DFT (r2SCAN) predicts that LaInOSe₂ in No. 129 has an electron effective mass of 1.10 m₀. DFT (r2SCAN) gives SrCa2(TeO3)3 in P21 an electron effective mass of 2.70 m₀.